{"formula": "tetragonal SrHfO3", "sg": "I4/mcm", "case": "Rh substituting for Hf, 1 in 6", "xc": "PBEsol+SOC", "total spin moment per cell [μB]": 0.979, "max. atomic spin moment ms [μB]": 0.541, "maximum absolute local orbital moment [μB]": 0.177}
{"formula": "HPN2", "sg": "P2_12_12_1, No. 19", "case": "v_N^{×} (2-fold site), periodic cell with 32 atoms", "xc": "PBEsol", "total spin moment per cell [μB]": 1, "max. atomic spin moment ms [μB]": 0.121}
{"formula": "BaFe2P2O8", "sg": "R-3, No. 148", "case": "Sb_P, 1/8 substitution", "xc": "r2SCAN", "total spin moment per cell [μB]": 32, "max. atomic spin moment ms [μB]": 3.600}
{"formula": "Ba4BiI5", "sg": "Immm, No. 71", "case": "v_I^{×} (6-fold site), periodic cell with 30 atoms", "xc": "r²SCAN+D4", "total spin moment per cell [μB]": 1, "max. atomic spin moment ms [μB]": 0.082}
{"formula": "CdZn4O5", "sg": "I-4m2, No. 119", "case": "Cu_Cd, 1/5 substitution", "xc": "r²SCAN+rVV10", "total spin moment per cell [μB]": 1, "max. atomic spin moment ms [μB]": 0.600}
{"formula": "Cr2Si2O7", "sg": "C2/m, No. 12", "case": "Zn_Cr, 1/6 substitution", "xc": "PBEsol", "remark": "not the ground state", "total spin moment per cell [μB]": 14, "max. atomic spin moment ms [μB]": 2.446}
{"formula": "ZnO", "sg": "F-43m, No. 216", "case": "Fe_Zn, 1/16 substitution", "xc": "r2SCAN", "remark": "doubtful: the moment doesn't fit the electron count, so bands are partly filled on this k-mesh", "total spin moment per cell [μB]": 4.441, "max. atomic spin moment ms [μB]": 3.636}
{"formula": "Na2MnGeO4", "sg": "Pc, No. 7", "case": "Fe_Mn, 1/4 substitution", "xc": "r2SCAN", "total spin moment per cell [μB]": 19.07, "max. atomic spin moment ms [μB]": 4.177}
{"formula": "In2SnBr2I2", "sg": "P-1, No. 2", "case": "Sn_In^{×}, periodic cell with 35 atoms", "xc": "r2SCAN", "remark": "doubtful", "total spin moment per cell [μB]": 0.221, "max. atomic spin moment ms [μB]": 0.029}
{"formula": "minium (Pb3O4)", "case": "Nb_Pb (6-fold site), 1/12 substitution", "xc": "PBEsol", "remark": "doubtful: the cell isn't fully relaxed", "total spin moment per cell [μB]": 0.475, "max. atomic spin moment ms [μB]": 0.081}
{"formula": "Ga7AlN8", "sg": "P3m1, No. 156", "case": "Mg_Ga (site 2 of 7), with 14.3% magnesium", "xc": "r2SCAN", "total spin moment per cell [μB]": 0.903, "max. atomic spin moment ms [μB]": 0.687}
{"formula": "AuTlS2", "sg": "P4/mbm, No. 127", "case": "Co_Au, 1/8 substitution", "xc": "PBEsol", "remark": "doubtful: the moment doesn't fit the electron count, so bands are partly filled on this k-mesh", "total spin moment per cell [μB]": 1.667, "max. atomic spin moment ms [μB]": 1.290}